r²SCAN run on V64C15S (I-4m2, tetragonal), spin-restricted finished: density = 6.05 g/cm³, cohesive energy = 5.45 eV/atom, states at Fermi level = 0.509 per eV per atom
r²SCAN+rVV10 run on In6Se3S2 (R-3m, rhombohedral) finished: formation energy = -0.53 eV/atom
r²SCAN run on Sc2SbO (Pmmn, orthorhombic), (111) surface plane finished: surface energy = 0.92 J/m2
r²SCAN run on Ca6Pt2N (C2/m, monoclinic) finished: volume = 25.5 Å³/atom
r²SCAN+rVV10 run on K6BeO4 (P6_3mc, hexagonal), (11-20) surface plane finished: surface energy = 0.35 J/m2
r²SCAN run on ScNi2Ga (Fm-3m, cubic), (110) surface plane, spin-restricted finished: work function = 3.91 eV
r²SCAN+rVV10 run on AgCdInSe3 (C222_1, orthorhombic) finished: density = 5.69 g/cm³, energy above competing phases = 2 meV/atom, cohesive energy = 3.11 eV/atom
r²SCAN run on CaGa2P2 (P6_3/mmc, hexagonal) finished: calculated least direct gap = 1.26 eV